Calculated properties

CrCoPt2 (I4/mmm), (100) surface, 3.7 Å film / r²SCAN (remark: not the ground state) / work function Φ 4.84 eV
Pd2AuSi4 (R-3m), (10-11) surface, 10.0 Å film / LDA / work function Φ 5.00 eV
barium platinum arsenide BaPt2As2 (No. 139), (100) face, 8.9 Å thick film / LDA / work function Φ 3.88 eV
marcasite-type ruthenium dinitride, (001) face, 6.7 Å thick film / WC / work function Φ 3.92 eV
tantalum germanide TaGe (No. 198), (001) face, 12.7 Å thick film / HSE12 / work function Φ 4.23 eV
intermetallic VNi2Ga (No. 123), (110) face, 3.7 Å thick film / LDA / work function Φ 4.49 eV
epsilon-dititanium nitride, (001) face, 4.5 Å thick film / r²SCAN / work function Φ 3.45 eV
intermetallic Ta3W4Mo2 (No. 164), (10-10) face, 7.8 Å thick film / GGA-PBEsol / work function Φ 4.16 eV
hafnium titanium carbide HfTi2C (No. 65), (100) face, 9.2 Å thick film / r²SCAN / work function Φ 4.06 eV
La2Pd4P3 (I-4m2), (100) surface, 8.3 Å film / mBEEF / work function Φ 3.98 eV
SrMgAg, (100) film, about 8 Å thick (on the ordered crystal's own axes), with Cu for the outermost Ag / HSE / work function Φ 3.16 eV
strontium iridium silicide SrIr2Si2, (100)-oriented slab, about 8 Å thick, orientation given in the ordered crystal's axes, with ruthenium in place of the outermost iridium / r²SCAN / work function Φ 3.63 eV
scandium indium oxide ScInO (No. 166), (10-11) face, 8.9 Å thick film / HSE (remark: doubtful) / work function Φ 3.61 eV
intermetallic ScRh4 (No. 87), (110) face, 12.9 Å thick film / HSE / work function Φ 4.63 eV
ScHf3C2S2 (P3m1), (11-20) surface, 8.4 Å film / r2SCAN+D3(BJ)-ATM+SOC / work function Φ 3.38 eV
RhAu2Zn3 (P4/mmm), (110) surface, 6.4 Å film / r²SCAN / work function Φ 4.74 eV
copper zirconium phosphide CuZrP2 (No. 129), (100) face, 8.9 Å thick film / GGA-PBEsol / work function Φ 4.60 eV
D019 Ni3Sn, (0001) face, 4.2 Å thick film / r²SCAN / work function Φ 4.70 eV
Sn2SSe2Te (No. 44), (110) face, 10.9 Å thick film / r²SCAN / work function Φ 4.88 eV
intermetallic NbPtAu (No. 63), (001) face, 6.9 Å thick film / MS1 / work function Φ 4.93 eV
nickel aluminum selenide Ni5AlSe2 (No. 139), 2D form, 2-layer-thick film / vdW-DF3-opt1 / work function Φ 4.94 eV
MoFe4 (I4/m), (101) surface, 7.9 Å film / r2SCAN+rVV10 (remark: doubtful) / work function Φ 4.32 eV
intermetallic LaRhGa (No. 129), (100) face, 6.4 Å thick film / WC / work function Φ 2.75 eV
RuS (ruthenium monosulfide), 2D form / WC (remark: doubtful) / work function Φ 4.70 eV